First-principles data

[r2SCAN+SOC] Mg-Y-Au compound Mg2YAu2 (I4/mmm, tetragonal), (100) slab, 6.1 Å slab (remark: doubtful: it includes the strain energy of another functional's geometry): surface energy per unit area = 1.05 J/m^2
[AM05] ordered ScP0.5As0.5 (P6_3/mmc, hexagonal), (11-20) slab, 9.4 Å slab (remark: doubtful: it includes the strain energy of another functional's geometry): surface energy per unit area = 1.47 J/m^2
[HSE06 hybrid DFT] Sc-Ir-Rh compound Sc4Ir2Rh (R-3m, rhombohedral), (10-11) slab, 7.6 Å slab (remark: doubtful: it includes the strain energy of another functional's geometry): surface energy per unit area = 1.74 J/m^2
[PET-MAD-S 1.6 (machine-learned potential)] Ba-Ca-Zn-Ga compound BaCa2Zn2Ga2 (R-3m, rhombohedral), (11-20) slab, 4.5 Å slab: surface energy per unit area = 0.66 J/m^2
[DFT-LDA] Ti4CO (I4_1md, tetragonal), (110) slab, 4.9 Å slab (remark: doubtful: it includes the strain energy of another functional's geometry): surface energy per unit area = 3.11 J/m^2
[r2SCAN+SOC] TiAuAl (F-43m), (110) surface, 8.5 Å film (remark: doubtful: it includes the strain energy of another functional's geometry): surface energy per unit area = 1.96 J/m^2
[HSE12s] Nb-Al compound Nb3Al2 (P4/mbm, tetragonal), (100) slab, 13.9 Å slab (remark: doubtful: it includes the strain energy of another functional's geometry): surface energy per unit area = 2.80 J/m^2
[r2SCAN+rVV10] V5Cu (Cmmm), (010) surface, 12.0 Å film: surface energy per unit area = 3.42 J/m^2
[HSE06 hybrid DFT] Sr-Pt-Al compound SrPtAl2 (R-3m, rhombohedral), (11-20) slab, 10.8 Å slab (remark: doubtful: it includes the strain energy of another functional's geometry): surface energy per unit area = 1.16 J/m^2
[DFT-LDA] Co-Pt-Cu compound CoPtCu4 (P-3m1, trigonal), (10-10) slab, 4.5 Å slab (remark: doubtful: it includes the strain energy of another functional's geometry): surface energy per unit area = 2.49 J/m^2
[optB86b-vdW] HfIrCoAl (F-43m), (110) surface, 8.7 Å film (remark: doubtful: it includes the strain energy of another functional's geometry): surface energy per unit area = 2.21 J/m^2
[DFT (PBEsol)] BaO3 (barium oxide) (Aea2, orthorhombic), (010) slab, 14.3 Å slab: surface energy per unit area = 0.38 J/m^2
[HSE06 hybrid DFT] Sc-Mn-Rh compound Sc2MnRh3 (Cmmm, orthorhombic), (100) slab, 6.5 Å slab (remark: doubtful: it includes the strain energy of another functional's geometry): surface energy per unit area = 1.87 J/m^2
[r2SCAN meta-GGA] Nb2CN (Cmc2_1, orthorhombic), (110) slab, 12.4 Å slab: surface energy per unit area = 2.63 J/m^2
[r2SCAN meta-GGA] ZrTi2WN2 (zirconium titanium tungsten nitride) (Amm2, orthorhombic), (010) slab, 10.4 Å slab: surface energy per unit area = 2.05 J/m^2
[rev-vdW-DF2] Pd-Au-Sn compound Pd8AuSn2 (Immm, orthorhombic), (001) slab, 12.0 Å slab (remark: doubtful: it includes the strain energy of another functional's geometry): surface energy per unit area = 1.52 J/m^2
[DFT (PBEsol)] Mn3N2 (R-3c), (0001) surface, 9.1 Å film: surface energy per unit area = 1.57 J/m^2
[r2SCAN meta-GGA] Ag-Cu-In compound Ag4CuIn3 (P3m1, trigonal), (11-20) slab, 7.7 Å slab: surface energy per unit area = 0.55 J/m^2
[MS-B86bl] Zr6Al2P (zirconium aluminum phosphide) (P-62m, hexagonal), (10-10) slab, 13.0 Å slab (remark: doubtful: it includes the strain energy of another functional's geometry): surface energy per unit area = 1.88 J/m^2
[PET-OMAD-S (machine-learned potential)] MgNb2Rh3 (P4/mmm), (110) surface, 8.3 Å film: surface energy per unit area = 2.06 J/m^2
[PET-OMat-S (machine-learned potential)] ZrTiCoPd (P4mm), (110) surface, 8.3 Å film: surface energy per unit area = 1.44 J/m^2
[HSE06 hybrid DFT] Eu2O2S (P-3m1, trigonal), (11-20) slab, 3.8 Å slab (remark: doubtful: it includes the strain energy of another functional's geometry): surface energy per unit area = 1.00 J/m^2
[PET-OMAD-S (machine-learned potential)] Mg-Sc-In compound MgSc3In2 (P-3m1, trigonal), (10-10) slab, 12.9 Å slab: surface energy per unit area = 1.22 J/m^2
[r2SCAN+SOC] La-Cu-Al compound La2Cu3Al (P6_3/mmc, hexagonal), (10-10) slab, 4.8 Å slab (remark: doubtful: it includes the strain energy of another functional's geometry): surface energy per unit area = 0.97 J/m^2